According to HSE, tetragonal N₂TiZr (P4mm, #99) has a D(E) averaged from about 0.4 eV below to about 0.4 eV above EF of 0.321 states/eV per atom.
According to HSE, TiRu2IrCo4 (C2/m) has a D(E) averaged from about 0.4 eV below to about 0.4 eV above EF of 0.687 states/eV per atom.
According to r2SCAN+D4, hexagonal AsFr₃ (P6₃/mmc, #194) (remark: doubtful: the average over energy may be far from the value at the Fermi level itself, and can even change the other way) has a D(E) averaged from about 0.4 eV below to about 0.4 eV above EF of 0.703 states/eV per atom.
According to OFR2, tetragonal Ca₂Ni₃Si₄Zn (P-4m2, #115) has a D(E) averaged from about 0.4 eV below to about 0.4 eV above EF of 0.444 states/eV per atom.